Crystal, Symmetry, Theory, Result
SrC, C2/m, r2SCAN+rVV10, CIELAB lightness 72; a* 3; b* coordinate in CIELAB colour space 50; chroma (C*ab) 51
MnPaS2Se, #11, DFT-r2SCAN, electron effective mass along b 6.2 m_e; electron effective mass me* along the c direction 21 m_e